Crystal  Case  Method  Shortest centre–ligand Y–N bond length [Å]  Upper end of the range of central Y to ligand N distances [Å]  q$_{IAO}$ of the central Y [e]  q(Y) of the central atom from Bader analysis [e]
gaseous Y(iPr-amd)3  iPr-amd: N,N'-diisopropylacetamidinato  PBE0-D3(BJ)  2.342  2.369  1.29  2.23